DFT results

| Formula | System | Functional | Remark | ΔE_bulk of the parent phase relative to the m-phase (P21/c) [meV per cation] |
|---|---|---|---|---|
| substrate-free HfO2 film 6 cation layers thick, cut parallel to the (110) plane of the tetragonal P42/nmc crystal | indexed on a 3.6 × 3.6 × 5.2 Å cell, with 2 HF taken up on each face per 26 Å² cell | PBEsol on r2SCAN+rVV10 geometries | not checked against measurements | 134.8 |